r²SCAN predicts that Ca3Cu2O5 in #71 has an incompressibility of 129 GPa.
r²SCAN predicts that Sr2PdTeO6 in #12 has an electron m* (∥ b) of 1.3 m_e and an electron effective mass along c of 3.3 m_e.
r²SCAN gives Ti2Ni4Al3 in #164 a mean net atomic charge of Ti from Bader analysis of 1.36 e, a mean net atomic charge of Ni from Bader analysis of -1.56 e and a mean net atomic charge of Al from Bader analysis of 1.17 e.
r²SCAN predicts that HfIrZn11 in C2/m has an unscreened Drude plasma frequency ħω_p of 4.25 eV, a lowest bare plasma energy over all polarisations of 3.90 eV, a lowest bulk plasmon energy of 13.86 eV, a plasmonic quality factor −ε1/ε2 at 633 nm of 0.20, a solar absorptance αs (opaque) of 37 % and a visible light transmission (VLT) through a 10 nm film of 24 %.
r²SCAN gives K2Ca2WO6 in #12 an effective hole mass parallel to b of 2.7 m_e, a hole band mass in a direction inclined at 2° to [100] of 4.0 m_e and a m* of holes at 2° from the normal to (001) of 12 m_e.
r2SCAN shifted to the HSE06 gap predicts that NaAgRuF6 in #163 has a refractive index extrapolated to infinite wavelength of 1.70, a high-frequency dielectric constant ε∞ of 2.90, a n at 589 nm of 1.88, a zero-frequency electronic birefringence Δn(0) of 0.051, a birefringence (λ = 589 nm) of 0.132 and a direct absorption edge (α = 1 μm⁻¹) of 2.18 eV.
r2SCAN+U predicts that ordered Na0.5Li0.5MnF3 in #146 has a ΔEf of -3.0 eV per atom.
r²SCAN gives BaHgOsO6 in #5 an E above hull of 53 meV per atom, an atomization energy per atom of 4.46 eV per atom, a ρ_calc of 6.63 g/cm^3 and a formation energy with SOC of -1.385 eV per atom.
r2SCAN+U predicts that Mn6O7F5 in #1 has a saturation magnetization of 0.89 T.
r2SCAN+U gives RbBa2Ni2F11 in I4/mmm a mean net atomic charge of Rb from Bader analysis of 0.95 e, a mean net atomic charge of Ba from Bader analysis of 1.74 e, a mean net atomic charge of Ni from Bader analysis of 1.72 e and a mean net atomic charge of F from Bader analysis of -0.72 e.
r²SCAN gives MgPd2Sn in #123 a ρλ figure of merit along the worst transport axis of 10.4 ×10⁻¹⁶ Ω m².
r2SCAN+U predicts that MgNiP2O7 in #5 has an effective hole mass parallel to b of 8.4 m_e, a hole band mass in a direction inclined at 4° to [100] of 12 m_e and a m* of holes at 4° from the normal to (001) of 18 m_e.
r²SCAN gives Dy2SnS5 in #55 a single-crystal elastic constant C44 of 58.1 GPa, a single-crystal elastic constant C55 of 43.1 GPa and a single-crystal elastic constant C66 of 47.0 GPa.
r2SCAN+rVV10 gives C2H6N4S in P-1 a mean C Bader volume of 7.8 Å^3, a mean H Bader volume of 3.2 Å^3, a mean N Bader volume of 17.3 Å^3 and a mean S Bader volume of 30.7 Å^3.
HSE predicts that V2O3F in #74 has a largest magnitude of the magnetisation integrated over one V-centred atomic sphere of 1.50 Bohr magnetons.
r2SCAN+rVV10 predicts that Pt5RhSe12 in #12 has a ρλ figure of merit along the worst transport axis of 107 ×10⁻¹⁶ Ω m².
r2SCAN+U gives ilmenite-type MnSnO3 a mean Mn Bader volume of 10.4 Å^3, a mean Sn Bader volume of 10.2 Å^3 and a mean O Bader volume of 13.3 Å^3.
r²SCAN predicts that NbV14W in #65 has a volume dependence of the magnetic moment, ∂ln m/∂ln V of 5.80 and a B of 158 GPa.
r²SCAN predicts that Mg2PdSi in P63/mmc has a ΔEf of -0.4 eV per atom.
r2SCAN+U gives K2Cu2NiF6 in #12 an effective mass of electrons of 0.74 m_e.
r²SCAN gives orthorhombic FeSe2 a B/G ratio of 1.23, a vl of 6.02 km s⁻¹, a sound velocity vT (shear mode) of 3.76 km s⁻¹, an average acoustic velocity of 4.15 km s⁻¹, a ΘD of 485 K and a κL,min of 1.2 W/mK. Measurements on it find a Debye temperature of 366 K (calorimetric, near 0 K, from T^3 law).
r²SCAN predicts that Sc2Cu2Al in #127 has a width of the hyperbolic region of 0.00 eV and an interband ε2 averaged over 800–2500 nm of 34.
r²SCAN predicts that ordered K0.25Li0.75PaO3 in #204 has an electric field gradient Vzz at K of 0.00 ×10²¹ V/m², an electric field gradient Vzz at Li of 0.29 ×10²¹ V/m², a η of the EFG at Li of 0.13, an absolute value of the nuclear quadrupole coupling constant of lithium of 0.283 MHz, a highest-frequency Li NQR line of 0.142 MHz and an electric field gradient Vzz at Pa of 7.71 ×10²¹ V/m².
r²SCAN gives In4GeS4 in #205 an electric field gradient Vzz at Ge of -0.63 ×10²¹ V/m², a η of the EFG at Ge of 0.00, an absolute value of the nuclear quadrupole coupling constant of germanium of 3.00 MHz and a highest-frequency Ge NQR line of 0.500 MHz.
r²SCAN predicts that MnCoIrSn in F-43m has a manganese 3d density of states at the Fermi energy per eV per manganese atom of 0.24, a cobalt 3d density of states at the Fermi energy per eV per cobalt atom of 0.23, an iridium 5d density of states at the Fermi energy per eV per iridium atom of 0.34, a tin 5s density of states at the Fermi energy per eV per tin atom of 0.022 and a tin 5p density of states at the Fermi energy per eV per tin atom of 0.17.
r²SCAN predicts that Ta4Nb3V in #123 has a ρλ figure of merit along the worst transport axis of 12.7 ×10⁻¹⁶ Ω m².
r²SCAN gives FeCoPd4 in #123 a magnetization M of 1.1 μB/atom.
r²SCAN predicts that Na2USiO6 in #142 has a number of electrons in occupied 2p states per O atom of 4.8 and a barycentre of the filled part of the O 2p band referenced to the valence band edge Ev of -2.32 eV.
r²SCAN predicts that Sc3SnO in #221 has a ΔEf of -1.6 eV per atom.
r²SCAN gives Sr2P4O12·6H2O in #2 a B/G ratio of 1.97, a vl of 5.25 km s⁻¹, a sound velocity vT (shear mode) of 2.89 km s⁻¹, an average acoustic velocity of 3.22 km s⁻¹, a ΘD of 438 K and a κL,min of 1.3 W/mK.
r²SCAN gives LaYAu2Si2 in P-3m1 an imaginary part of the interband dielectric function at 3 eV of 10 and an imaginary part of the interband dielectric function at 5 eV of 9.0.
r2SCAN+U predicts that MgFeAlO4 in #74 has a maximum local spin magnetic moment μ_spin within a sphere of 3.81 Bohr magnetons.